DFT results

Q: What does HSE06 give for rhombohedral Mg7Se5Te2 [R3m]?
A: The calculated band-gap energy is 2.45 eV.

Task: estimate the revTPSS result for orthorhombic GaB4P4Sb [Imm2].
Answer: spectral reflectance at 589 nm 31.35 %, 589 nm refractive index 3.543, extinction coefficient at 589 nm 0.084, 193 nm refractive index 1.810 and extinction coefficient at 193 nm 3.288

Task: estimate the LDA result for monoclinic PtHf3S4Te4 [P2/m] ((100) biaxial strain, ε∥ = +3%, ε⊥ = 0).
Answer: electronic density of states near the Fermi level (within about 0.4 eV) 0.270 states/eV per atom

Q: What does r2SCAN+D3(BJ) give for monoclinic C14H24Ge2 [C2/m]?
A: The mean atomic volume is 9.7 Å³/atom.

Task: estimate the r2SCAN result for orthorhombic Al2PtPdY4 [Pmm2].
Answer: unit-cell edge length a 3.888 Å, b lattice parameter 4.392 Å, lattice constant c 11.06 Å, density 6.254 g cm⁻³ and avg. NN distance rNN 2.863 Å

Q: What does r2SCAN give for KLuTe2 [P63/mmc]?
A: The c13 is 17.06 GPa, the c33 is 53.94 GPa, the c44 is 18.34 GPa, the Poisson's ratio (Voigt–Reuss–Hill average) is 0.241, the vL (polycrystal) is 3.193 km s⁻¹ and the isotropic aggregate VS is 1.864 km s⁻¹.

Q: What does HSE06 give for orthorhombic Sn2Mn3 [Pnma] ([100]–[010] shear strain: +1.8%) (remark: doubtful)?
A: The E_strain is 0.760 meV atom⁻¹ and the shear stress σs is 0.656 GPa.

Q: What does r2SCAN give for cubic Cu4PtNb [F-43m]?
A: The mean atomic volume is 12.9 Å³/atom.

Task: estimate the r2SCAN result for SrTi3O7 [P21/m] (+1% uniaxial strain along [100]).
Answer: mean atomic volume 12.3 Å³/atom

Task: estimate the r2SCAN result for trigonal BeCd7S6Se2 [P3m1] (ε_biax = +1% in the (11-20) plane).
Answer: calculated band-gap energy 1.03 eV

Task: estimate the r2SCAN+rVV10 result for rhombohedral ZnCo2RhSc4 [R-3m] (remark: doubtful: it includes the strain energy of another functional's geometry).
Answer: ΔEf -0.47 eV atom⁻¹

Q: What does N12-SX give for monoclinic Sn2VSe6 [C2/m] (uniaxial [010] strain of +3%)?
A: The largest local magnetic moment (spin contribution) is 1.276 μB.

Task: estimate the PET-OMat-S (machine-learned potential) result for trigonal Ta4V2C3N3 [P3m1] (lattice parameters set to V2W4C3N3 values).
Answer: GH 206.2 GPa, VRH Young's modulus 523.5 GPa, c11 654.3 GPa, c12 230.6 GPa, c13 211.8 GPa and c33 802.1 GPa

Task: estimate the MS2 result for cubic CoRb3H6 [Fm-3m] (ε_biax = +2.4% in the (111) plane).
Answer: E_strain 2.234 meV atom⁻¹ and average in-plane normal stress (+ tensile, − compressive) 1.018 GPa

Task: estimate the PBEsol result for hexagonal Cu5Ta [P-62m] (uniaxial [0001] strain of +1%).
Answer: mean atomic volume 12.6 Å³/atom

Q: What does r2SCAN give for tetragonal IrSc2Mg [P4/mmm]?
A: The electronic density of states near the Fermi level (within about 0.2 eV) is 0.534 states/eV per atom, the Fermi velocity averaged over the Fermi surface is 4.354 10⁵ m/s, the GH is 37.09 GPa, the VRH Young's modulus is 95.00 GPa, the c11 is 156.7 GPa and the c12 is 23.39 GPa.